Simulation summary

## ytterbium boride (YbB2) (P6/mmm), neutral interstitial helium (He_i), 54-atom simulation cell
r2SCAN results
maximum host-atom displacement: 0.158 Å

## Sc-Ni-Sn compound Sc2Ni3Sn2 (R3m), neutral nickel vacancy (VNi) (8-fold site), 28-atom simulation cell
r2SCAN results
maximum host-atom displacement: 0.120 Å

## La2NiS (Cmcm), neutral S interstitial, 32-atom cell
r2SCAN results
maximum host-atom displacement: 1.070 Å

## Hf3Zr3Ti2N8 (Cm), neutral N interstitial, 48-atom cell
r2SCAN results
maximum host-atom displacement: 0.677 Å

## potassium tantalum arsenide (K7TaAs4) (Pmn21), neutral interstitial krypton (Kr_i), 24-atom simulation cell
r2SCAN results
maximum host-atom displacement: 1.248 Å

## β2-F6Na2Th, neutral interstitial hydrogen (H_i), 27-atom simulation cell
r2SCAN results
maximum host-atom displacement: 0.784 Å

## Mg3AuN (Pm-3m), neutral Mg interstitial, 40-atom cell
r2SCAN results
maximum host-atom displacement: 1.156 Å

## Ge2NSc2Y2 (I4/mmm), neutral interstitial carbon (C_i), 35-atom simulation cell
r2SCAN results
maximum host-atom displacement: 0.127 Å

## indium gallium nitride (InGa6N7) (R3), neutral nitrogen self-interstitial (N_i), 28-atom simulation cell
r2SCAN results
maximum host-atom displacement: 0.619 Å

## copper niobium tungsten telluride (Cu6NbWTe8) (P-4m2), neutral tellurium self-interstitial (Te_i), 32-atom simulation cell
r2SCAN results
maximum host-atom displacement: 2.464 Å

## calcium tungsten oxide (CaWO4) (P2/c), neutral interstitial argon (Ar_i), 24-atom simulation cell
HSE06 results
maximum host-atom displacement: 1.027 Å

## titanium zinc nitride (Ti4ZnN2) (Cmcm), neutral titanium vacancy (VTi) (14-fold site), 42-atom simulation cell
r2SCAN results
maximum host-atom displacement: 0.267 Å

## In2PSb (Pm), neutral antimony self-interstitial (Sb_i), 24-atom simulation cell
r2SCAN results
maximum host-atom displacement: 2.182 Å

## francium copper arsenide (Fr3Cu3As2) (R-3m), neutral interstitial hydrogen (H_i), 32-atom simulation cell
r2SCAN results
maximum host-atom displacement: 0.471 Å

## La-Ni-Zn compound La2Ni3Zn5 (P-4m2), neutral nickel self-interstitial (Ni_i), 30-atom simulation cell
r2SCAN results
maximum host-atom displacement: 0.426 Å

## Hf-Pd-Sn compound HfPdSn (P63mc), neutral interstitial hydrogen (H_i), 36-atom simulation cell
r2SCAN results
maximum host-atom displacement: 0.104 Å